Calculated properties

According to HSE06, a CuSnF<sub>6</sub>(0 3 2) slab [P-1, #2] (terminated by 3 F, with CuSn beneath, from the bulk band edges) has an electron affinity χ of 5.7 eV.
According to r2SCAN, a CaCuF<sub>4</sub>(1 0 1) slab [I4/mcm, #140] (F-terminated, with Ca beneath, from the bulk band edges) has an electron affinity χ of 3.9 eV.
According to r2SCAN+rVV10, an InGa<sub>2</sub>Cl<sub>7</sub>(0 0 1) slab [Pna2<sub>1</sub>, #33] (Cl-terminated, with Cl beneath, from the bulk band edges) has an electron affinity χ of 3.6 eV.
At the HSE06 level, an Ag<sub>4</sub>P<sub>2</sub>S<sub>7</sub>(1 1 0) slab [C2/c, #15] (S-terminated, with Ag and 2 S beneath, from the bulk band edges) shows an electron affinity χ of 3.6 eV.
According to r2SCAN, a K<sub>2</sub>HgCl<sub>4</sub>·H<sub>2</sub>O(0 0 1) slab [Pbam, #55] (HgO-terminated, with 2 Cl beneath, from the bulk band edges) has an electron affinity χ of 4.5 eV.
According to r2SCAN+U, a BaAg<sub>2</sub>MnV<sub>2</sub>O<sub>8</sub>(10-10) slab [P-3, #147] (terminated by O (out of AgVO<sub>2</sub>), with AgVO (out of AgVO<sub>2</sub>) and O beneath, from the bulk band edges) has an electron affinity χ of 3.8 eV.
According to r2SCAN, an ordered Ga<sub>0.5</sub>Al<sub>0.5</sub>P(1 0 0) slab [P-4m2, #115] (GaP-terminated, with AlP beneath, from the bulk band edges) has an electron affinity χ of 3.9 eV.
At the r2SCAN+rVV10 level, a GeSb<sub>2</sub>Te<sub>4</sub>(1 1 0) slab [Pbam, #55] (Sb-terminated, with 2 Te beneath, from the bulk band edges) shows an electron affinity χ of 4.2 eV.
According to r2SCAN, a cubic perovskite CaTiO<sub>3</sub>(1 0 0) slab (TiO<sub>2</sub>-terminated, with CaO beneath, from the bulk band edges) has an electron affinity χ of 3.6 eV.
According to r2SCAN+rVV10, the (011) surface of SrS3 [Aea2] (ending in S over 2 S, from the bulk band edges) has an electron affinity χ of 3.4 eV.
According to HSE06, a SrRu<sub>2</sub>O<sub>6</sub>(0001) slab [P-31m, #162] (terminated by a half layer of Sr, with 3 O beneath, from the bulk band edges) has an electron affinity χ of 2.3 eV.
At the r2SCAN level, a Ca<sub>3</sub>Al<sub>2</sub>P<sub>4</sub>(0 0 1) slab [C2/c, #15] (terminated by a half layer of Ca, with Al beneath, from the bulk band edges) shows an electron affinity χ of 2.3 eV.
According to r2SCAN, the (01-12) surface of LaFeN2 [P3121] (ending in N over N and FeN, from the bulk band edges) has an electron affinity χ of 2.9 eV.
According to r2SCAN, the (102) surface of CoSi3P3 [P21] (ending in Si over P, from the bulk band edges) has an electron affinity χ of 4.4 eV.
According to HSE06, a KH<sub>2</sub>PO<sub>2</sub>(0 0 1) slab [C2/c, #15] (H-terminated, with O beneath, from the bulk band edges) has an electron affinity χ of 0.2 eV.
According to HSE06, a Ba<sub>4</sub>Ti<sub>3</sub>O<sub>10</sub>(1 2 0) slab [Fmm2, #42] (terminated by a half layer of O, with BaO, Ti, a half layer of O, BaO, 2 O, Ti, a half layer of O and BaO beneath, from the bulk band edges) has an electron affinity χ of 2.1 eV.
According to r2SCAN, a Sr<sub>2</sub>CrN<sub>3</sub>(0 1 0) slab [P-1, #2] (Sr-terminated, with N beneath, from the bulk band edges) (remark: The ionisation energy lies outside the usual range, so it may be wrong) has an electron affinity χ of 0.6 eV.
According to HSE06, a GaAlO<sub>3</sub>(10-11) slab [R32, #155] (O-terminated, with Al beneath, from the bulk band edges) has an electron affinity χ of 3.2 eV.
According to r2SCAN+rVV10, the (001) surface of Ge4Se3S [P-1] (ending in Ge over Ge and 2 Se, from the bulk band edges) has an electron affinity χ of 3.8 eV.
At the HSE06 level, a K<sub>2</sub>SrCu(NO<sub>2</sub>)<sub>6</sub>(1 0 0) slab [Fmmm, #69] (terminated by a half layer of K<sub>2</sub>O<sub>4</sub>, with N beneath, from the bulk band edges) shows an electron affinity χ of 3.5 eV.
According to HSE06, a Zn<sub>4</sub>P<sub>6</sub>N<sub>12</sub>S(1 1 0) slab [I-43m, #217] (terminated by a half layer of P, with 2 N beneath, from the bulk band edges) has an electron affinity χ of 2.0 eV.
According to HSE06, a Pb<sub>2</sub>O<sub>3</sub>(0001) slab [R-3, #148] (Pb-terminated, with 3 O beneath, from the bulk band edges) has an electron affinity χ of 2.8 eV.
According to HSE06, a BaYFe<sub>2</sub>O<sub>5</sub>(1 0 2) slab [P4/mmm, #123] (terminated by a half layer of O, with O and O beneath, from the bulk band edges) has an electron affinity χ of 2.6 eV.
According to HSE06, a Sr<sub>2</sub>Cr<sub>3</sub>O<sub>8</sub>(0 1 1) slab [P-1, #2] (O-terminated, with O and SrCr beneath, from the bulk band edges) has an electron affinity χ of 3.5 eV.
At the HSE06 level, a Ca<sub>5</sub>SnTe<sub>6</sub>(1 0 1) slab [C2/m, #12] (terminated by Ca<sub>2</sub>Te<sub>2</sub> (out of Ca<sub>5</sub>SnTe<sub>6</sub>), with Ca<sub>5</sub>SnTe<sub>6</sub> beneath, from the bulk band edges) shows an electron affinity χ of 2.3 eV.
According to HSE06, the (011) surface of C9H11Cu2N15 [P-1] (ending in N (out of HN) over H, H, HN, H (out of HN) and C2H, from the bulk band edges) has an electron affinity χ of 3.2 eV.
At the HSE06 level, a Sr<sub>5</sub>As<sub>2</sub>OS(1 0 1) slab [P4/mmm, #123] (terminated by a half layer of Sr<sub>2</sub>O, with Sr beneath, from the bulk band edges) shows an electron affinity χ of 0.8 eV.
According to r2SCAN, the (110) surface of Cu2MgGeSe4 [I-42m] (ending in MgGeSe2 over Se, from the bulk band edges) has an electron affinity χ of 4.8 eV.
At the HSE06 level, a Bi<sub>14</sub>MoO<sub>24</sub>(1 -1 1) slab [P1, #1] (BiO-terminated, with Bi<sub>2</sub>O<sub>2</sub> beneath, from the bulk band edges) shows an electron affinity χ of 2.0 eV.
According to r2SCAN, a Nd<sub>3</sub>ReO<sub>7</sub>(0 0 1) slab [Cmcm, #63] (terminated by a half layer of NdRe, with 2 O beneath, from the bulk band edges) (remark: 4f levels left out) has an electron affinity χ of 3.3 eV.
According to r2SCAN, a Zr<sub>2</sub>Pt<sub>2</sub>GaBi(1 1 2) slab [I-42d, #122] (GaBi-terminated, with Pt beneath, from the bulk band edges) has an electron affinity χ of 4.0 eV.
At the HSE06 level, the (010) surface of Ba4In6O13 [Iba2] (ending in InO over O, from the bulk band edges) shows an electron affinity χ of 4.3 eV.